CrMoW2N4 (P-3m1); WC (remark: doubtful); density of states within about 0.4 eV of the Fermi level 0.501 states/eV per atom
Cr2GaC MAX phase (P63/mmc), neutral C vacancy, 32-atom cell; PBEsol; mean outward shift of the defect site's first shell of neighbours -0.124 Å; largest shift of a host atom 0.125 Å
Al2InP3(11-20) slab (P3m1), d_slab = 6.0 Å; PBE; electron affinity 4.89 eV
Al4NiCo2Ir (P4/mmm), point defect Fe_Ni, 1 in every 4 substituted; LDA (remark: doubtful: it includes the strain energy of another functional's geometry); substitution energy 0.37 eV